LaPdInGa2 (space group #119) was studied in SevenNet-l3i5 (machine-learned potential) (remark: without LO-TO splitting), where its highest optical phonon frequency at Γ equals 223 1/cm. Mg2HgZnSe4 (space group R3m) was studied in DFT (PBEsol), where its effective mass of electrons equals 0.08 m_0. Within PET-OMat-S (machine-learned potential), Sc2Zn4AlGa3 (space group #21) (remark: without LO-TO splitting) is found to have a highest optical phonon frequency at Γ of 308 1/cm. Within DFT (PBEsol), CsRb2As (space group Fm-3m) is found to have a ΔE_f of -0.26 eV/atom.